Computed values

hexagonal intermetallic MnAl2Ga in P6_3/mmc, up-up-down-down magnetic structure; MGGAC; density of states within about 0.4 eV of the Fermi level: 0.412 states/eV per atom; largest spin moment on one atom: 2.562 μB
cubic V4Fe7RhSi4 (vanadium iron rhodium silicide) in P-43m, fixed Mn4Fe7RhSi4 cell; r2SCAN (remark: doubtful); magnetic moment: 0.3 μB/atom
orthorhombic Bi2Se3 in Pnma, -1.5% biaxial strain in the (001) plane; PBEsol; electron effective mass: 0.22 m_e [experiment: unstrained Bi2Se3 (R-3m): electron mass = 0.155 m_e]
orthorhombic Nb2MoO8 (niobium molybdenum oxide) in Cmm2, uniaxially strained by -3.6% along [010]; HSE06; volume: 14 Å³/atom
orthorhombic SrCaSc4O8 (strontium calcium scandium oxide) in Amm2; M06-SX; calculated smallest direct gap: 5.101 eV
tetragonal ZrTe2 (zirconium telluride) in I-42d; M06-HF; calculated band gap: 5.6 eV
NaScSn2O6 in R3; WC; calculated band gap: 2.3 eV
Hf3TiS8 (hafnium titanium sulfide), two-dimensional crystal, +3% in-plane biaxial strain; r2SCAN; electron affinity: 5.7 eV
HgZn3SSe3 in Cm; r2SCAN; hole mass (harmonic mean over directions): 0.262 m_e
hexagonal Sc3C2Ge in P6_3/mmc, biaxial ε∥ = -2.25%, (11-20) plane; PBEsol; volume: 15 Å³/atom
Ge2Bi2S5, two-dimensional crystal, fixed Ge2Bi2Se5 cell; HSE06; electron effective mass: 0.16 m_e
triclinic CsIBr6 in P-1; PBEsol (remark: doubtful); electron effective mass: 0.72 m_e
U2OsC2 in I4/mmm, +2.4% biaxial strain in the (001) plane; PBEsol (remark: doubtful); spin polarisation near the Fermi level: 13.48 %
orthorhombic intermetallic YGa in Cmcm, uniaxially strained by -1% along [100]; BEEF-vdW; density of states within about 0.2 eV of the Fermi level: 0.871 states/eV per atom; mean Fermi velocity: 2.921 10⁵ m/s
orthorhombic intermetallic IrCuAl2 in Cmme; N12; formation energy: -0.7 eV/atom
orthorhombic intermetallic MoRu3 in Pmm2; MACE-MPA-0 (machine-learned potential); formation energy: 0.0 eV/atom